Computed values

orthorhombic Cs2CdS2 (Ibam), +0.8% isotropic strain within the (010) plane by r2SCAN => static dielectric constant ε0 9.0
hexagonal Ba2Ga3Si (P6/mmm) by PBEsol => formation enthalpy -0.52 eV/atom
MnS2 (R-3m) by r²SCAN+rVV10 => a-axis length 3.353 Å, c lattice constant 17.25 Å, calculated density 3.531 g/cm^3, mean nearest-neighbour distance 2.337 Å, mean interatomic distance between manganese and its 6 nearest neighbouring atoms 2.337 Å [measured: MnS2 (cubic, Pa-3): density 3.462 g/cm³]
monoclinic ordered ScOI0.5Br0.5 (C2/m) by rVV10 => formation enthalpy -2.90 eV/atom
monoclinic BaAgAuF6 (C2) by SevenNet-l3i5 (machine-learned potential) (remark: without LO-TO splitting) => highest Γ-point phonon frequency 534 cm-1
delafossite AgInO2 (R-3m), +2.4% uniaxial strain along [1-100], other dimensions held by rMS-RPBEl => theoretical VBM–CBM gap 0.24 eV [measured: unstrained AgInO2 (R-3m): band gap 2.0 eV]
rhombohedral SrMgAg2 (R-3m) by HSE06 => bulk modulus B 33 GPa
BiScO2S (P4mm) by PBEsol => volume 17.4 Å3/atom
tetragonal V3Te2 (I4/mmm) by HSE06+D3(BJ) => bulk modulus B 88 GPa
hexagonal V4ZnSnC2 (P-6m2) by r2SCAN => formation enthalpy -0.41 eV/atom
monoclinic Ag3Tl2BiO6 (C2/m), +0.8% isotropic strain within the (100) plane by HSE06 => frequency of the lowest Γ-point optical mode (negative values denote imaginary frequencies) 26.56 cm-1
tetragonal WRuAg2 (I-4m2) by HSE06 => formation enthalpy 0.68 eV/atom